Calculated properties

| Compound | Symmetry | Case | Theory | E_vac − EF [eV] |
|---|---|---|---|---|
| WRu3 | P63/mmc | (10-13) surface | r2SCAN meta-GGA | 4.46 |
| tetragonal LuRu2P2 (001) | #139 | - | r2SCAN meta-GGA | 2.30 |
| CaPt2Al2 | I4/mmm | (101) surface | r2SCAN meta-GGA | 3.25 |
| monoclinic Pd3Cu19Ag2Au12 (001) | #12 | - | r2SCAN meta-GGA | 4.72 |
| Sr2MnFe3As4 | P42/mcm | (113) surface | r2SCAN meta-GGA | 3.69 |
| rhombohedral Fe8Ga (0001) | #148 | - | r2SCAN meta-GGA | 4.11 |
| tetragonal MgMo2Si2 (211) | #127 | - | r2SCAN meta-GGA | 4.33 |
| BaPd2Bi2 | P21/m | (103) surface | r2SCAN+rVV10 | 3.68 |
| hexagonal RhSn (0001) | #191 | - | r2SCAN meta-GGA | 4.49 |
| cubic NiCuBe2 (331) | #225 | treated as non-magnetic | r2SCAN meta-GGA | 4.79 |
| orthorhombic W3CoB3 (130) | #63 | treated as non-magnetic | r2SCAN meta-GGA | 4.88 |
| hexagonal PdBi (11-20) | #194 | - | r2SCAN+rVV10 | 4.44 |
| Rh4Zn2SnGe | P4/mmm | (111) surface | r2SCAN+rVV10 | 4.61 |
| tetragonal Cr2SnO6 (101) | #136 | - | r2SCAN meta-GGA | 6.58 |
| Cu3Al | Pmmn | (001) surface | r2SCAN+rVV10 | 4.83 |
| monoclinic Ti3BN (001) | #11 | - | r2SCAN meta-GGA | 3.42 |
| orthorhombic La3CTe (101) | #62 | - | DFT (PBEsol) | 2.93 |
| trigonal Al2TaS6 (11-21) | #162 | - | r2SCAN+D4 | 6.31 |
| La6MoSb2 | P-62m | (10-10) surface | r2SCAN meta-GGA | 2.85 |
| NdMgSi2 | I41/amd | (116) surface | r2SCAN meta-GGA | 3.89 |
| NiIr3 | P63/mmc | (30-31) surface | r2SCAN meta-GGA | 5.29 |
| monoclinic Ni2Al5Ge (101) | #11 | treated as non-magnetic | r2SCAN meta-GGA | 4.40 |
| orthorhombic TaW (010) | #65 | - | r2SCAN meta-GGA | 4.87 |
| Rh4AgIn5 | P4/m | (310) surface | r2SCAN+rVV10 | 4.64 |